{"formula": "KBeB3N4", "sg": "C2", "xc": "DFT (r2SCAN)", "density [g/cm^3]": 1.87, "energy above the lowest-energy combination of other phases [meV per atom]": 13, "cohesive energy per atom [eV per atom]": 5.94}
{"formula": "Cs2HgCl4", "sg": "P2_1/c", "xc": "r2SCAN+rVV10", "density [g/cm^3]": 4.20, "energy above the lowest-energy combination of other phases [meV per atom]": 16, "cohesive energy per atom [eV per atom]": 2.81}
{"formula": "Hf2S", "sg": "P6_3/mmc", "measured": "density 11 g/cm³ (x-ray)", "xc": "DFT (r2SCAN)", "density [g/cm^3]": 11.11, "energy above the lowest-energy combination of other phases [meV per atom]": -44, "cohesive energy per atom [eV per atom]": 6.40, "density of states at the Fermi level [per eV per atom]": 0.37}
{"formula": "BaSr2SiO5", "sg": "I4/mcm", "xc": "DFT (r2SCAN)", "density [g/cm^3]": 5.22, "energy above the lowest-energy combination of other phases [meV per atom]": 5, "cohesive energy per atom [eV per atom]": 5.94}
{"formula": "KPd4P", "sg": "P4/mmm", "xc": "DFT (r2SCAN)", "density [g/cm^3]": 6.56, "cohesive energy per atom [eV per atom]": 3.70, "density of states at the Fermi level [per eV per atom]": 0.23}
{"formula": "NaAlTe2", "sg": "Pna2_1", "xc": "DFT (r2SCAN)", "density [g/cm^3]": 3.69, "energy above the lowest-energy combination of other phases [meV per atom]": 10, "cohesive energy per atom [eV per atom]": 3.13}
{"formula": "HP3-SiS2", "measured": "SiS2 (orthorhombic, Ibam): density 2.02 g/cm³", "xc": "vdW-DF-cx", "density [g/cm^3]": 2.38, "energy above the lowest-energy combination of other phases [meV per atom]": -411}
{"formula": "K2Ga2Sb2O7", "sg": "P-3", "xc": "r2SCAN+rVV10", "density [g/cm^3]": 4.14, "energy above the lowest-energy combination of other phases [meV per atom]": -11, "cohesive energy per atom [eV per atom]": 4.45}
{"formula": "K2MoO4(CO2)", "sg": "C2", "xc": "DFT (r2SCAN)", "density [g/cm^3]": 2.51, "cohesive energy per atom [eV per atom]": 5.17}
{"formula": "Hf2Ni3Bi3", "sg": "Imm2", "xc": "DFT (LDA)", "density [g/cm^3]": 11.71, "density of states at the Fermi level [per eV per atom]": 0.48}
{"formula": "KNaTl2Te4", "sg": "I422", "xc": "r2SCAN+rVV10", "density [g/cm^3]": 6.22, "energy above the lowest-energy combination of other phases [meV per atom]": 40, "cohesive energy per atom [eV per atom]": 2.68}
{"formula": "Cs3InGa2S6", "sg": "C2/c", "xc": "r2SCAN+rVV10", "density [g/cm^3]": 3.74, "energy above the lowest-energy combination of other phases [meV per atom]": 47, "cohesive energy per atom [eV per atom]": 3.67}
{"formula": "HfAu4", "sg": "I4/m", "xc": "DFT (r2SCAN)", "density [g/cm^3]": 18.08, "energy above the lowest-energy combination of other phases [meV per atom]": 11, "cohesive energy per atom [eV per atom]": 4.42, "density of states at the Fermi level [per eV per atom]": 0.25}
{"formula": "CaRh2Ge2", "sg": "I4/mmm", "xc": "DFT (r2SCAN)", "density [g/cm^3]": 7.27, "energy above the lowest-energy combination of other phases [meV per atom]": -109, "cohesive energy per atom [eV per atom]": 5.01, "density of states at the Fermi level [per eV per atom]": 0.27}
{"formula": "Ba4O3(O2)", "sg": "I4mm", "xc": "DFT (r2SCAN)", "density [g/cm^3]": 5.78, "energy above the lowest-energy combination of other phases [meV per atom]": 14, "cohesive energy per atom [eV per atom]": 5.00}
{"formula": "BeWN2", "sg": "R3m", "xc": "DFT (r2SCAN)", "density [g/cm^3]": 10.34, "energy above the lowest-energy combination of other phases [meV per atom]": -89, "cohesive energy per atom [eV per atom]": 6.25}